Ta3W2Mo (Cmmm) by PBEsol => DOS within ~0.4 eV of EF 0.736 states/eV per atom, Hill shear modulus 81.81 GPa, Young's modulus (Voigt–Reuss–Hill average) 222.0 GPa, ν (Hill average) 0.356
ScRhNiZn (F-43m), neutral antisite Sc on the Zn sublattice (Sc_Zn), cell size N_atoms = 32 by PBEsol => DOS within ~0.4 eV of EF 0.496 states/eV per atom
Au4In3Sb3 (P3m1), neutral vacant Au site (Va_Au) (site 4 of 4), cell size N_atoms = 30 by LDA => DOS within ~0.4 eV of EF 0.381 states/eV per atom
UFeC2 (P4/nmm) by HSEsol => DOS within ~0.4 eV of EF 0.447 states/eV per atom